Relaxed structures from a DFT study of interstitial F at the coincidence interface of Si-terminated NiSi2(111) with Si-terminated 3C-SiC(111)

They can include metastable forms and reference structures, such as a clean host or a free molecule. Learned potentials proposed many of the starting structures, and made any amorphous part.

A periodic cell (C52FNi36Si124), relaxed in r2SCAN with the first 53 atoms held:
213
Lattice="11.424 0 0 -5.712 9.8935 0 0 0 22.908" pbc="T T T"
Ni 3.898 2.085 0.01
Ni 7.672 2.325 0.01
Ni 5.577 5.473 0.01
Ni 0.246 2.235 0.47
Ni -3.891 8.561 0.47
Ni 3.656 8.981 0.47
Ni -1.801 5.4 0.63
Ni 1.938 5.625 0.63
Ni -0.126 8.751 0.63
Si 2.005 0.93 0.915
Si 9.618 1.262 0.915
Si 5.524 7.69 0.915
Si 5.745 1.11 0.989
Si 3.809 4.361 0.989
Si 7.593 4.412 0.989
Si 0.129 4.414 1.189
Si -1.945 7.572 1.189
Si 1.827 7.79 1.189
Si -5.708 9.89 19.834
Si 3.042 0.821 20.099
Si 6.178 1.5 20.095
Si 9.194 2.215 20.099
Si 0.776 2.957 20.073
Si 3.931 3.791 20.095
Si 7.038 4.592 20.095
Si -1.379 5.365 20.126
Si 1.758 6.009 20.126
Si 4.911 6.846 20.099
Si -3.531 7.741 20.073
Si -0.368 8.403 20.126
Si 2.766 9.079 20.073
C 9.785 0.465 20.57
C 1.231 1.185 20.57
C 6.131 8.233 20.57
C 4.431 2.074 20.747
C 7.415 2.792 20.747
C -1.005 3.548 20.674
C 2.133 4.172 20.678
C 5.301 5.017 20.747
C -3.157 5.958 20.678
C 0.004 6.592 20.711
C 3.144 7.24 20.674
C -2.128 8.987 20.674
C 1.035 9.646 20.678
Si -5.708 9.89 22.236
Si 5.716 3.294 22.285
Si -1.512 3.404 22.504
Si 1.989 3.573 22.499
Si -3.604 6.383 22.499
Si 3.522 6.873 22.504
Si -1.999 9.499 22.504
Si 1.626 9.821 22.499
Si 0.004 6.592 22.613
Si 3.85 2.183 2.418
Si 7.631 2.239 2.412
Si 5.704 5.492 2.419
Si 0.076 2.225 2.678
Si -3.79 8.757 2.692
Si 3.799 8.837 2.679
Si -1.84 5.477 2.821
Si 1.937 5.542 2.817
Si -0.007 8.782 2.822
Ni 5.749 1.151 3.342
Ni 9.489 1.215 3.309
Ni 3.867 4.357 3.338
Ni 7.59 4.396 3.338
Ni 2.026 1.115 3.365
Ni 5.692 7.615 3.366
Ni 0.066 4.389 3.562
Ni -1.894 7.67 3.564
Ni 1.927 7.737 3.561
Si 0.003 0.024 3.945
Si 5.742 3.305 4.113
Si 3.861 0.001 4.192
Si 7.649 0.063 4.156
Si -1.882 3.34 4.198
Si 1.979 3.3 4.207
Si 3.814 6.57 4.195
Si 7.615 6.56 4.207
Si 0.047 6.587 4.31
Si 5.74 1.115 5.687
Si 1.965 1.153 5.71
Si 9.525 1.172 5.662
Si 3.884 4.411 5.69
Si 7.67 4.4 5.694
Si 5.73 7.672 5.701
Si -1.805 7.64 5.847
Si 1.973 7.733 5.85
Si 0.09 4.386 5.857
Ni -0.015 0.057 6.142
Ni 5.769 3.306 6.411
Ni 7.635 0.044 6.471
Ni -1.822 3.355 6.538
Ni 3.833 6.597 6.534
Ni -1.855 9.851 6.537
Ni 2.009 3.367 6.556
Ni -3.698 6.545 6.577
Ni 0.087 6.582 6.649
Si -3.806 8.797 6.898
Si 3.899 2.188 7.181
Si 7.678 2.243 7.162
Si 5.76 5.493 7.187
Si 0.093 2.117 7.284
Si 0.089 8.814 7.319
Si 3.912 8.888 7.262
Si -1.793 5.486 7.494
Si 1.993 5.519 7.466
F -4.628 9.081 8.271
Si 7.737 0.08 8.832
Si 5.811 3.285 8.77
Si -1.654 3.275 8.888
Si 2.09 3.339 8.909
Si 3.884 6.683 8.882
Si -1.808 9.775 8.913
Si -3.623 6.461 9.032
Si 0.147 6.6 8.99
Ni 3.966 2.149 9.387
Ni 7.746 2.293 9.366
Ni 5.738 5.444 9.39
Ni 0.28 2.103 9.598
Ni 0.151 8.837 9.593
Ni 3.92 8.918 9.575
Ni -1.613 5.356 9.927
Ni 2.046 5.647 9.886
Si 5.885 1.197 10.244
Si 9.55 1.33 10.316
Si 3.957 4.294 10.291
Si 7.626 4.376 10.29
Ni -3.671 8.402 10.301
Si 2.309 0.934 10.367
Si 5.623 7.436 10.435
Si 2.062 7.938 10.417
Si 0.327 4.216 10.455
Si -1.614 7.626 10.462
Si -5.597 9.845 10.46
Si -1.364 5.315 12.431
Si 1.796 6.042 12.457
Si -3.509 7.706 12.545
Si -0.508 8.334 12.547
Si 3.001 0.812 12.629
Si 6.108 1.471 12.583
Si 9.214 2.161 12.586
Si 0.805 3.116 12.601
Si 3.964 3.837 12.604
Si 7.079 4.544 12.582
Si 4.916 6.883 12.639
Si 2.589 8.997 12.596
Si 5.687 9.89 12.733
C -3.073 5.878 13.145
C 0.011 6.55 13.097
C 9.603 0.409 13.238
C 1.255 1.336 13.242
C 4.369 2.047 13.185
C 7.458 2.729 13.164
C -0.969 3.532 13.167
C 2.196 4.309 13.196
C 5.322 5.077 13.189
C 3.114 7.274 13.197
C -2.206 8.945 13.227
C 0.84 9.581 13.171
C 6.189 8.142 13.302
Si 0.002 6.571 15.03
Si 9.626 0.458 15.109
Si 1.291 1.303 15.112
Si 4.381 2.034 15.094
Si 7.461 2.76 15.078
Si -0.928 3.547 15.059
Si 2.188 4.313 15.089
Si 5.297 5.071 15.096
Si -3.066 5.853 15.057
Si 3.084 7.309 15.083
Si 6.176 8.118 15.141
Si -2.191 8.904 15.092
Si 0.86 9.605 15.082
C 4.835 0.259 15.707
C 7.882 0.981 15.701
C -0.493 1.778 15.66
C 2.624 2.55 15.709
C 5.713 3.289 15.696
C 8.763 4.061 15.68
C 0.413 4.807 15.675
C 3.524 5.557 15.705
C 6.615 6.338 15.711
C -1.742 7.112 15.672
C 1.319 7.827 15.676
C 4.386 8.579 15.684
C -3.937 9.416 15.685
Si -0.484 1.776 17.534
Si 4.4 8.584 17.547
Si -3.934 9.416 17.547
Si 4.835 0.259 17.6
Si 7.898 0.98 17.592
Si 2.615 2.549 17.596
Si 5.714 3.292 17.597
Si 8.774 4.054 17.584
Si 0.41 4.812 17.584
Si 3.524 5.566 17.599
Si 6.619 6.346 17.596
Si -1.742 7.118 17.583
Si 1.326 7.831 17.586
C 5.707 9.89 18.014
C 3.082 0.796 18.197
C 6.147 1.513 18.209
C 9.186 2.266 18.187
C 0.822 3.031 18.174
C 3.954 3.804 18.208
C 7.035 4.56 18.207
C -1.343 5.339 18.212
C 1.753 6.05 18.213
C 4.864 6.819 18.195
C -3.491 7.656 18.175
C -0.413 8.377 18.214
C 2.662 9.082 18.178

A periodic cell (C52FNi36Si124), relaxed in r2SCAN with the first 53 atoms held:
213
Lattice="11.424 0 0 -5.712 9.8935 0 0 0 22.908" pbc="T T T"
Ni 3.898 2.085 0.01
Ni 7.672 2.325 0.01
Ni 5.577 5.473 0.01
Ni 0.246 2.235 0.47
Ni -3.891 8.561 0.47
Ni 3.656 8.981 0.47
Ni -1.801 5.4 0.63
Ni 1.938 5.625 0.63
Ni -0.126 8.751 0.63
Si 2.005 0.93 0.915
Si 9.618 1.262 0.915
Si 5.524 7.69 0.915
Si 5.745 1.11 0.989
Si 3.809 4.361 0.989
Si 7.593 4.412 0.989
Si 0.129 4.414 1.189
Si -1.945 7.572 1.189
Si 1.827 7.79 1.189
Si -5.708 9.89 19.834
Si 3.042 0.821 20.099
Si 6.178 1.5 20.095
Si 9.194 2.215 20.099
Si 0.776 2.957 20.073
Si 3.931 3.791 20.095
Si 7.038 4.592 20.095
Si -1.379 5.365 20.126
Si 1.758 6.009 20.126
Si 4.911 6.846 20.099
Si -3.531 7.741 20.073
Si -0.368 8.403 20.126
Si 2.766 9.079 20.073
C 9.785 0.465 20.57
C 1.231 1.185 20.57
C 6.131 8.233 20.57
C 4.431 2.074 20.747
C 7.415 2.792 20.747
C -1.005 3.548 20.674
C 2.133 4.172 20.678
C 5.301 5.017 20.747
C -3.157 5.958 20.678
C 0.004 6.592 20.711
C 3.144 7.24 20.674
C -2.128 8.987 20.674
C 1.035 9.646 20.678
Si -5.708 9.89 22.236
Si 5.716 3.294 22.285
Si -1.512 3.404 22.504
Si 1.989 3.573 22.499
Si -3.604 6.383 22.499
Si 3.522 6.873 22.504
Si -1.999 9.499 22.504
Si 1.626 9.821 22.499
Si 0.004 6.592 22.613
Si 3.821 2.175 2.424
Si 7.616 2.226 2.413
Si 5.672 5.49 2.413
Si 0.029 2.207 2.692
Si -3.835 8.749 2.69
Si 3.763 8.825 2.688
Si -1.885 5.471 2.817
Si 1.892 5.54 2.819
Si -0.05 8.77 2.818
Ni 5.727 1.143 3.325
Ni 3.827 4.358 3.329
Ni 7.545 4.389 3.327
Ni 1.988 1.1 3.379
Ni 9.45 1.179 3.364
Ni 5.648 7.604 3.365
Ni 0.019 4.39 3.555
Ni -1.944 7.658 3.556
Ni 1.877 7.726 3.569
Si 5.686 9.886 4.004
Si 5.695 3.291 4.098
Si 7.59 0.036 4.209
Si 1.933 3.29 4.195
Si 9.494 3.325 4.185
Si 3.769 6.574 4.2
Si 7.564 6.562 4.197
Si -1.879 9.88 4.182
Si -0.015 6.593 4.325
Si 1.9 1.111 5.727
Si 5.685 1.103 5.664
Si 9.454 1.12 5.722
Si 3.804 4.42 5.669
Si 7.584 4.381 5.666
Si 5.675 7.661 5.719
Si -0.003 4.41 5.844
Si -1.931 7.664 5.843
Si 1.883 7.73 5.86
Ni 5.643 9.881 6.232
Ni 5.689 3.297 6.392
Ni -1.919 3.346 6.5
Ni 1.926 3.39 6.534
Ni 7.628 6.525 6.538
Ni 3.749 6.605 6.536
Ni -1.881 9.847 6.503
Ni 7.518 0.004 6.567
Ni -0.015 6.602 6.671
Si 3.813 2.189 7.107
Si 0.02 2.129 7.213
Si 7.588 2.235 7.16
Si 5.664 5.475 7.163
Si -3.92 8.822 7.187
Si 3.833 8.875 7.312
Si -1.905 5.487 7.448
Si 1.883 5.549 7.453
Si -0.047 8.771 7.468
Si 5.564 3.253 8.747
Si 9.432 3.323 8.837
Si 7.456 0.03 8.921
Si 1.572 0.918 8.915
Si 1.869 3.457 8.92
Si 7.542 6.435 8.886
Si 3.708 6.706 8.876
Si -1.959 9.715 8.877
Si -0.047 6.588 9.038
Ni 3.666 2.084 9.306
Ni 7.478 2.262 9.364
Ni 5.552 5.409 9.368
Ni -4.037 8.602 9.449
Ni -0.084 2.289 9.504
Ni 3.696 8.959 9.628
Ni -1.868 5.404 9.857
Ni 1.915 5.676 9.899
Ni -0.197 8.719 9.929
Si 5.66 1.181 10.268
Si 9.34 1.384 10.308
Si 3.789 4.246 10.286
Si 7.432 4.373 10.281
Si 5.469 7.484 10.302
Si 11.363 0.024 10.361
Si -2.234 7.611 10.443
Si 0.134 4.31 10.476
Si 1.865 7.917 10.478
F 2.928 0.826 11.214
Si -1.346 5.299 12.449
Si 1.801 6.064 12.437
Si -0.407 8.411 12.436
Si 6.111 1.492 12.596
Si 9.214 2.17 12.586
Si 0.811 3.131 12.585
Si 3.95 3.835 12.608
Si 7.08 4.542 12.596
Si 4.944 6.886 12.58
Si -3.373 7.642 12.608
Si 2.627 9.014 12.583
Si 0.039 0.005 12.662
Si 3.058 0.807 12.811
C 0.008 6.59 13.052
C 9.663 0.413 13.211
C 1.297 1.337 13.225
C 4.386 2.062 13.246
C 7.464 2.739 13.175
C -0.956 3.521 13.181
C 2.19 4.327 13.192
C 5.321 5.081 13.171
C -3.045 5.833 13.19
C 3.147 7.285 13.178
C 6.266 8.133 13.209
C -2.129 8.945 13.237
C 0.896 9.624 13.183
Si 0.011 6.589 15.005
Si 9.659 0.46 15.089
Si 1.299 1.309 15.111
Si 4.406 2.053 15.135
Si 7.477 2.763 15.088
Si -0.913 3.547 15.066
Si 2.192 4.324 15.086
Si 5.303 5.08 15.086
Si -3.046 5.832 15.085
Si 3.108 7.314 15.062
Si 6.212 8.117 15.091
Si -2.147 8.893 15.106
Si 0.892 9.62 15.08
C 4.863 0.264 15.718
C 7.913 0.986 15.698
C -0.473 1.78 15.66
C 2.632 2.559 15.713
C 5.732 3.304 15.709
C 8.78 4.053 15.699
C 0.42 4.82 15.664
C 3.534 5.563 15.698
C 6.629 6.342 15.696
C -1.724 7.107 15.68
C 1.338 7.833 15.66
C 4.421 8.579 15.654
C -3.911 9.415 15.664
Si -0.473 1.776 17.536
Si 4.419 8.584 17.531
Si -3.923 9.415 17.538
Si 4.85 0.26 17.606
Si 7.915 0.981 17.59
Si 2.62 2.554 17.599
Si 5.726 3.3 17.606
Si 8.785 4.051 17.596
Si 0.417 4.819 17.58
Si 3.531 5.57 17.595
Si 6.626 6.351 17.59
Si -1.73 7.117 17.588
Si 1.339 7.832 17.578
C -5.705 9.89 18.008
C 3.09 0.797 18.193
C 6.161 1.517 18.209
C 9.198 2.265 18.19
C 0.828 3.036 18.171
C 3.961 3.807 18.208
C 7.045 4.566 18.208
C -1.335 5.34 18.213
C 1.76 6.053 18.209
C 4.872 6.821 18.189
C -3.483 7.658 18.171
C -0.401 8.377 18.214
C 2.677 9.081 18.168

A slab (C52FNi36Si124, net moment 2 μB), relaxed in r2SCAN with the first 53 atoms held:
213
Lattice="11.424 0 0 -5.712 9.8935 0 0 0 33.66" pbc="T T F"
Si -5.708 9.89 13.763
Si 3.042 0.821 14.028
Si 6.178 1.5 14.024
Si 9.194 2.215 14.028
Si 0.776 2.957 14.002
Si 3.931 3.791 14.024
Si 7.038 4.592 14.024
Si 4.911 6.846 14.028
Si -3.531 7.741 14.002
Si 2.766 9.078 14.002
Si -1.379 5.365 14.056
Si 1.758 6.009 14.056
Si -0.368 8.403 14.056
C 9.785 0.465 14.499
C 1.231 1.185 14.499
C 6.131 8.232 14.499
C -1.005 3.548 14.603
C 2.133 4.172 14.607
C -3.157 5.958 14.607
C 0.004 6.592 14.64
C 3.144 7.24 14.603
C -2.128 8.987 14.603
C 1.035 9.646 14.607
C 4.431 2.074 14.676
C 7.415 2.792 14.676
C 5.301 5.017 14.676
Si 5.716 3.294 16.214
Si -5.708 9.89 16.165
Si -1.512 3.404 16.433
Si 1.989 3.573 16.428
Si -3.604 6.382 16.428
Si 3.522 6.873 16.433
Si -1.999 9.499 16.433
Si 1.626 9.821 16.428
Si 0.004 6.592 16.542
Ni 3.898 2.085 16.847
Ni 7.672 2.324 16.847
Ni 5.577 5.473 16.847
Ni 0.246 2.234 17.307
Ni -3.891 8.561 17.307
Ni 3.656 8.981 17.307
Ni -1.802 5.4 17.468
Ni 1.938 5.625 17.468
Ni -0.126 8.751 17.468
Si 2.005 0.93 17.752
Si 5.745 1.109 17.826
Si 9.618 1.262 17.752
Si 3.809 4.361 17.826
Si 7.593 4.412 17.826
Si 5.524 7.69 17.752
Si 0.129 4.414 18.026
Si -1.945 7.572 18.026
Si 1.827 7.79 18.026
F -5.707 9.891 4.904
Si 3.085 0.756 6.509
Si 6.155 1.518 6.526
Si 9.226 2.284 6.51
Si 0.88 3.049 6.502
Si 3.957 3.802 6.523
Si 7.038 4.558 6.528
Si -1.317 5.334 6.506
Si 1.752 6.081 6.507
Si 4.835 6.843 6.507
Si -3.507 7.602 6.505
Si -0.426 8.365 6.507
Si 2.64 9.124 6.503
Si -5.708 9.891 6.504
C 9.683 0.497 7.075
C 1.311 1.259 7.073
C 4.395 2.025 7.109
C 7.472 2.782 7.114
C -0.881 3.556 7.082
C 2.197 4.312 7.102
C 5.28 5.07 7.106
C -3.072 5.831 7.105
C 0.001 6.591 7.102
C 3.073 7.344 7.083
C 6.154 8.13 7.076
C -2.186 8.87 7.082
C 0.885 9.632 7.102
Si 9.664 0.497 8.979
Si 1.32 1.275 8.977
Si 4.395 2.026 9.012
Si 7.473 2.783 9.014
Si -0.883 3.556 8.985
Si 2.193 4.315 9.005
Si 5.279 5.071 9.01
Si -3.065 5.834 9.007
Si 0.003 6.591 9.006
Si 3.075 7.341 8.986
Si 6.163 8.113 8.979
Si -2.183 8.876 8.985
Si 0.882 9.627 9.006
C 4.84 0.248 9.614
C 7.913 0.998 9.608
C -0.451 1.783 9.564
C 2.63 2.54 9.607
C 5.715 3.294 9.625
C 8.791 4.058 9.616
C 0.432 4.819 9.616
C 3.517 5.575 9.615
C 6.604 6.345 9.607
C -1.746 7.106 9.617
C 1.324 7.849 9.616
C 4.395 8.602 9.564
C -3.933 9.391 9.563
Si -0.465 1.776 11.447
Si 4.409 8.594 11.447
Si -3.933 9.406 11.446
Si 4.838 0.254 11.516
Si 7.915 0.986 11.507
Si 2.617 2.544 11.507
Si 5.715 3.294 11.522
Si 8.787 4.054 11.517
Si 0.421 4.815 11.52
Si 3.522 5.574 11.517
Si 6.615 6.353 11.507
Si -1.744 7.12 11.52
Si 1.334 7.841 11.52
C -5.708 9.89 11.932
C 3.083 0.79 12.111
C 6.154 1.511 12.128
C 9.202 2.266 12.112
C 0.831 3.031 12.1
C 3.953 3.805 12.128
C 7.04 4.566 12.128
C -1.336 5.341 12.145
C 1.758 6.057 12.145
C 4.864 6.827 12.111
C -3.494 7.656 12.1
C -0.41 8.378 12.145
C 2.674 9.089 12.1
Si 3.833 2.17 19.266
Si 7.633 2.229 19.265
Si 5.681 5.489 19.267
Si 0.052 2.205 19.526
Si -3.822 8.748 19.526
Si 3.782 8.831 19.525
Si -1.875 5.471 19.664
Si 1.915 5.531 19.665
Si -0.031 8.784 19.664
Ni 1.982 1.081 20.2
Ni 5.742 1.163 20.189
Ni 9.5 1.174 20.199
Ni 3.848 4.34 20.189
Ni 7.55 4.389 20.188
Ni 5.66 7.636 20.198
Ni 0.033 4.373 20.397
Ni -1.938 7.679 20.397
Ni 1.91 7.735 20.396
Si 0.001 0 20.92
Si 3.843 0.016 21.035
Si 7.624 0.061 21.032
Si 1.952 3.263 21.032
Si 9.49 3.32 21.034
Si 3.805 6.559 21.035
Si 7.561 6.572 21.03
Si 5.712 3.3 21.052
Si 0.001 6.596 21.107
Si 1.944 1.107 22.548
Si 5.727 1.142 22.55
Si 9.504 1.132 22.547
Si 7.581 4.39 22.549
Si 5.702 7.666 22.546
Si 3.841 4.372 22.55
Si 0.013 4.392 22.674
Si -1.911 7.698 22.674
Si 1.914 7.711 22.673
Ni 0.004 0.004 23.247
Ni 3.84 0.025 23.363
Ni 7.614 0.038 23.367
Ni 1.939 3.292 23.367
Ni 5.716 3.303 23.413
Ni 9.494 3.317 23.362
Ni 0.005 6.601 23.415
Ni 3.816 6.566 23.362
Ni 7.595 6.578 23.364
Si 0 2.199 24.094
Si -3.808 8.804 24.093
Si 3.817 8.8 24.094
Si 3.82 2.203 24.183
Si 7.615 2.214 24.183
Si -1.916 5.505 24.161
Si 1.913 5.487 24.163
Si 5.709 5.494 24.182
Si 0.013 8.812 24.162
Si 0.003 0.006 25.658
Si 3.825 0.019 25.733
Si 7.611 0.023 25.735
Si 1.926 3.303 25.735
Si 9.506 3.309 25.732
Si 3.815 6.584 25.733
Si 7.609 6.587 25.732
Si 5.715 3.304 25.767
Si 0.004 6.602 25.767
Ni 0.002 2.199 26.367
Ni -1.907 5.503 26.441
Ni 1.911 5.497 26.443
Ni -3.808 8.805 26.366
Ni 0.007 8.806 26.442
Ni 3.817 8.802 26.368
Ni 3.814 2.204 26.472
Ni 7.619 2.208 26.471
Ni 5.714 5.502 26.471
Si 1.893 1.098 27.111
Si 9.536 1.097 27.111
Si 0 4.388 27.125
Si -1.914 7.711 27.124
Si 1.922 7.706 27.125
Si 5.715 7.717 27.111
Si 5.717 1.106 27.174
Si 3.811 4.402 27.175
Si 7.618 4.405 27.173

A slab (C52FNi36Si124, net moment 1 μB), relaxed in r2SCAN with the first 53 atoms held:
213
Lattice="11.424 0 0 -5.712 9.8935 0 0 0 33.66" pbc="T T F"
Si -5.708 9.89 13.763
Si 3.042 0.821 14.028
Si 6.178 1.5 14.024
Si 9.194 2.215 14.028
Si 0.776 2.957 14.002
Si 3.931 3.791 14.024
Si 7.038 4.592 14.024
Si 4.911 6.846 14.028
Si -3.531 7.741 14.002
Si 2.766 9.078 14.002
Si -1.379 5.365 14.056
Si 1.758 6.009 14.056
Si -0.368 8.403 14.056
C 9.785 0.465 14.499
C 1.231 1.185 14.499
C 6.131 8.232 14.499
C -1.005 3.548 14.603
C 2.133 4.172 14.607
C -3.157 5.958 14.607
C 0.004 6.592 14.64
C 3.144 7.24 14.603
C -2.128 8.987 14.603
C 1.035 9.646 14.607
C 4.431 2.074 14.676
C 7.415 2.792 14.676
C 5.301 5.017 14.676
Si 5.716 3.294 16.214
Si -5.708 9.89 16.165
Si -1.512 3.404 16.433
Si 1.989 3.573 16.428
Si -3.604 6.382 16.428
Si 3.522 6.873 16.433
Si -1.999 9.499 16.433
Si 1.626 9.821 16.428
Si 0.004 6.592 16.542
Ni 3.898 2.085 16.847
Ni 7.672 2.324 16.847
Ni 5.577 5.473 16.847
Ni 0.246 2.234 17.307
Ni -3.891 8.561 17.307
Ni 3.656 8.981 17.307
Ni -1.802 5.4 17.468
Ni 1.938 5.625 17.468
Ni -0.126 8.751 17.468
Si 2.005 0.93 17.752
Si 5.745 1.109 17.826
Si 9.618 1.262 17.752
Si 3.809 4.361 17.826
Si 7.593 4.412 17.826
Si 5.524 7.69 17.752
Si 0.129 4.414 18.026
Si -1.945 7.572 18.026
Si 1.827 7.79 18.026
Si 0.005 0.001 6.5
Si 3.084 0.756 6.508
Si 6.156 1.518 6.527
Si 9.226 2.284 6.51
Si 0.883 3.054 6.504
Si 3.957 3.802 6.524
Si 7.038 4.558 6.528
Si -1.316 5.332 6.508
Si 1.752 6.083 6.508
Si 4.836 6.839 6.506
Si -3.506 7.598 6.504
Si -0.429 8.365 6.508
Si 2.635 9.124 6.504
C 9.665 0.5 7.077
C 1.322 1.275 7.076
C 4.395 2.024 7.108
C 7.472 2.783 7.112
C -0.879 3.555 7.082
C 2.199 4.315 7.104
C 5.28 5.068 7.107
C -3.07 5.829 7.105
C 0.001 6.592 7.103
C 3.074 7.345 7.082
C 6.158 8.114 7.073
C -2.188 8.869 7.082
C 0.881 9.631 7.103
Si 9.664 0.496 8.979
Si 1.319 1.276 8.977
Si 4.394 2.026 9.012
Si 7.473 2.783 9.015
Si -0.883 3.556 8.986
Si 2.194 4.315 9.007
Si 5.28 5.071 9.011
Si -3.066 5.834 9.008
Si 0.003 6.591 9.006
Si 3.075 7.341 8.985
Si 6.163 8.114 8.976
Si -2.183 8.875 8.985
Si 0.882 9.627 9.007
C 4.839 0.248 9.614
C 7.911 0.999 9.611
C -0.452 1.783 9.562
C 2.631 2.542 9.61
C 5.715 3.293 9.624
C 8.791 4.058 9.616
C 0.433 4.819 9.616
C 3.518 5.576 9.615
C 6.605 6.344 9.609
C -1.747 7.106 9.617
C 1.325 7.849 9.616
C 4.396 8.602 9.562
C -3.934 9.392 9.561
Si -0.465 1.776 11.446
Si 4.409 8.594 11.446
Si -3.933 9.407 11.445
Si 4.837 0.254 11.516
Si 7.915 0.986 11.508
Si 2.618 2.545 11.508
Si 5.716 3.294 11.522
Si 8.787 4.053 11.517
Si 0.421 4.815 11.52
Si 3.523 5.575 11.517
Si 6.615 6.352 11.507
Si -1.744 7.12 11.52
Si 1.335 7.841 11.52
C -5.708 9.89 11.932
C 3.082 0.79 12.111
C 6.154 1.511 12.129
C 9.202 2.265 12.112
C 0.831 3.031 12.1
C 3.953 3.806 12.129
C 7.04 4.565 12.128
C -1.336 5.341 12.145
C 1.758 6.057 12.145
C 4.864 6.827 12.111
C -3.494 7.657 12.1
C -0.41 8.378 12.145
C 2.674 9.089 12.1
Si 3.833 2.167 19.268
Si 7.633 2.227 19.265
Si 5.681 5.487 19.266
Si 0.053 2.201 19.525
Si -3.822 8.746 19.526
Si 3.781 8.828 19.526
Si -1.874 5.469 19.664
Si 1.915 5.528 19.666
Si -0.031 8.781 19.665
Ni 1.982 1.078 20.207
Ni 5.743 1.16 20.188
Ni 9.499 1.173 20.198
Ni 3.849 4.337 20.189
Ni 7.55 4.387 20.185
Ni 5.661 7.632 20.197
Ni 0.032 4.37 20.397
Ni -1.939 7.676 20.397
Ni 1.911 7.732 20.401
Si 5.71 9.889 20.919
Si 3.845 0.013 21.035
Si 7.624 0.059 21.032
Si 1.952 3.262 21.033
Si 9.49 3.318 21.033
Si 3.806 6.556 21.037
Si 7.562 6.569 21.029
Si 5.714 3.297 21.051
Si 0.001 6.593 21.107
Si 9.505 1.127 22.548
Si 7.582 4.386 22.544
Si 5.703 7.663 22.547
Si 1.945 1.103 22.555
Si 5.727 1.137 22.551
Si 3.841 4.368 22.552
Si 0.015 4.386 22.675
Si -1.912 7.694 22.675
Si 1.914 7.706 22.68
Ni -5.711 9.891 23.242
Ni 3.844 0.019 23.36
Ni 7.615 0.035 23.367
Ni 1.94 3.291 23.366
Ni 5.72 3.3 23.407
Ni 9.491 3.314 23.358
Ni 0.004 6.595 23.413
Ni 3.818 6.561 23.363
Ni 7.595 6.571 23.362
Si 0.004 2.191 24.088
Si -3.808 8.804 24.088
Si 3.818 8.796 24.097
Si 3.819 2.196 24.175
Si 7.616 2.21 24.186
Si -1.916 5.5 24.164
Si 1.913 5.482 24.166
Si 5.71 5.488 24.186
Si 0.013 8.807 24.165
Si 0.004 0.001 25.676
Si 7.612 0.023 25.737
Si 9.51 3.303 25.728
Si 3.821 6.577 25.737
Si 7.61 6.586 25.729
Si 3.826 0.015 25.751
Si 1.927 3.298 25.754
Si 5.716 3.3 25.76
Si 0.001 6.594 25.767
Ni 0.001 2.195 26.347
Ni -3.807 8.801 26.348
Ni 3.818 2.2 26.444
Ni -1.908 5.498 26.447
Ni 1.912 5.496 26.446
Ni 0.011 8.799 26.444
Ni 3.814 8.795 26.37
Ni 7.622 2.204 26.479
Ni 5.717 5.498 26.479
Si 9.55 1.096 27.116
Si 0.003 4.371 27.132
Si -1.921 7.715 27.131
Si 1.922 7.701 27.113
Si 5.727 7.722 27.116
Si 1.894 1.093 27.185
Si 5.706 1.105 27.181
Si 3.81 4.383 27.183
Si 7.619 4.4 27.156
F 1.855 1.08 28.788
